Simulation summary

RbSCN (Pnma) was studied in r2SCAN+rVV10, where its effective mass of holes in the b direction equals 2.1 mₑ and its effective mass of holes in the c direction equals 5.5 mₑ.
Within r2SCAN+U, MnZn2Rb3F9 (P-3m1) is found to have a m* of holes parallel to the (001) plane of 2.2 mₑ and an effective mass of holes in the c direction of 3.7 mₑ.
Within r2SCAN+rVV10, C12H10Cl2N4Zn (C2/c) is found to have a hole effective mass along the a axis of 2.6 mₑ and an effective mass of holes in the b direction of 5.2 mₑ.
C24H19NO5S (P1) was studied in r2SCAN+rVV10, where its hole effective mass along the a axis equals 4.8 mₑ.
VGaLi2O4 (P-1) was studied in r2SCAN+U, where its hole effective mass along a direction 2° from [011] equals 4.8 mₑ and its hole effective mass along a direction 16° from [11−1] equals 40 mₑ.
Within r2SCAN+U, NiLiAsO4 (Imma) is found to have an effective mass of holes in the b direction of 1.6 mₑ, a hole effective mass along the a axis of 2.1 mₑ and an effective mass of holes in the c direction of 15 mₑ.
Within DFT (r2SCAN), Tm10S19 (P42/n) is found to have a m* of holes parallel to the (001) plane of 0.86 mₑ.
Within DFT (r2SCAN), Rh3V2MgSb3 (Cc) is found to have an effective mass of holes at 6° to the c-axis of 1.3 mₑ, a hole mass 6° off the bc-plane normal of 6.5 mₑ and an effective mass of holes in the b direction of 10 mₑ.
TiGeO3 (R-3) was studied in r2SCAN+U+rVV10, where its m* of holes parallel to the (001) plane equals 0.52 mₑ and its effective mass of holes in the c direction equals 0.87 mₑ.
ordered Cs0.5K0.5Cl3 (P2/m) was studied in r2SCAN+rVV10, where its hole effective mass along a direction 20° from [101] equals 4.9 mₑ, its hole effective mass along a direction 5° from [10−1] equals 7.9 mₑ and its effective mass of holes in the b direction equals 13 mₑ.
C5H4N2O7U (P21/c) was studied in r2SCAN+rVV10, where its hole mass 19° off the bc-plane normal equals 11 mₑ, its effective mass of holes in the b direction equals 15 mₑ and its effective mass of holes at 19° to the c-axis equals 19 mₑ.
Within r2SCAN+rVV10, CaMg3Br8 (R-3m) is found to have a m* of holes parallel to the (001) plane of 4.0 mₑ and an effective mass of holes in the c direction of 0.58 mₑ.
Within DFT (r2SCAN), MgSr4Si2N6 (Fddd) is found to have a hole effective mass along the a axis of 0.66 mₑ, an effective mass of holes in the c direction of 8.1 mₑ and an effective mass of holes in the b direction of 23 mₑ.
Within DFT (r2SCAN), Na6RbSbO6 (R-3m) is found to have a m* of holes parallel to the (001) plane of 7.6 mₑ and an effective mass of holes in the c direction of 14 mₑ.
orthorhombic Nb2BaO6 (C222_1) was studied in DFT (r2SCAN), where its hole effective mass along the a axis equals 4.6 mₑ, its effective mass of holes in the c direction equals 4.8 mₑ and its effective mass of holes in the b direction equals 17 mₑ.
Within DFT (r2SCAN), InBi2CaO6 (R3) is found to have a m* of holes parallel to the (001) plane of 3.5 mₑ and an effective mass of holes in the c direction of 4.3 mₑ.
Within r2SCAN+U+rVV10, VInCs2I6 (C2/m) is found to have a hole eff. mass (14° from a) of 0.43 mₑ, an effective mass of holes in the b direction of 0.52 mₑ and a hole mass 14° off the ab-plane normal of 0.53 mₑ.
Within r2SCAN+rVV10, WTeSe (P-3m1) is found to have a m* of holes parallel to the (001) plane of 0.55 mₑ.
Within r2SCAN+rVV10, AuZnRbSe2 (Cmme) is found to have a hole effective mass along the a axis of 0.23 mₑ, an effective mass of holes in the b direction of 1.2 mₑ and an effective mass of holes in the c direction of 3.5 mₑ.
Within r2SCAN+U, Fe2P2O7 (C2/m) is found to have a hole effective mass along a direction 3° from [101] of 16 mₑ.
Within DFT (r2SCAN), CsCuPdF5 (Imma) is found to have a hole effective mass along the a axis of 0.52 mₑ, an effective mass of holes in the c direction of 4.2 mₑ and an effective mass of holes in the b direction of 8.0 mₑ.
BaCd(CO3)2 (R-3) was studied in DFT (r2SCAN), where its m* of holes parallel to the (001) plane equals 3.6 mₑ and its effective mass of holes in the c direction equals 6.2 mₑ.
Within r2SCAN+U+rVV10, MnSeO4·5H2O (P-1) is found to have an effective mass of holes in the b direction of 4.5 mₑ.
Within DFT (r2SCAN), TcCrPbO6 (P312) is found to have a m* of holes parallel to the (001) plane of 0.81 mₑ and an effective mass of holes in the c direction of 6.2 mₑ.